Computed values

hybrid DFT (HSE06) predicts that BaSrFeSbO$_6$ (space group F$\bar{4}$3m) has a net spin moment of 0.50 Bohr magnetons per atom.